Computed values

[r²SCAN+D3(BJ)] Nb2Pt3S8 in P-3m1 (remark: doubtful): directional harmonic mean hole mass ⟨1/mh*⟩⁻¹ = 1.861 m0
[DFT (PBEsol)] SrZnGe2O6 in R-3: directional harmonic mean hole mass ⟨1/mh*⟩⁻¹ = 2.158 m0, Voigt–Reuss–Hill shear modulus = 53.59 GPa, E_VRH = 138.6 GPa, C11 = 263.6 GPa, C12 = 94.11 GPa
[DFT (r2SCAN)] Ti2ZrGeO8 in Cm (remark: doubtful): directional harmonic mean hole mass ⟨1/mh*⟩⁻¹ = 5.168 m0
[r²SCAN+D3(BJ)] CCl2F3I in Cmce: directional harmonic mean hole mass ⟨1/mh*⟩⁻¹ = 1.382 m0
[DFT (r2SCAN)] ordered Ga0.875Al0.125N in Cm, at 8 GPa: directional harmonic mean hole mass ⟨1/mh*⟩⁻¹ = 0.598 m0
[DFT (r2SCAN)] Zn7S3Se4 in Imm2, +1% biaxial strain parallel to (001), zero out-of-plane strain: directional harmonic mean hole mass ⟨1/mh*⟩⁻¹ = 0.370 m0, energy difference ΔE with respect to the unstrained lattice = 1.849 meV atom⁻¹, mean in-plane stress σ∥ (positive = tensile) = 1.501 GPa
[r²SCAN+rVV10] C14H8Se2 in Pbca, at 1 GPa: directional harmonic mean hole mass ⟨1/mh*⟩⁻¹ = 1.240 m0
[DFT (r2SCAN)] C4H6 in C2/m, biaxially strained by -0.75% in the (001) plane (remark: doubtful): directional harmonic mean hole mass ⟨1/mh*⟩⁻¹ = 1.284 m0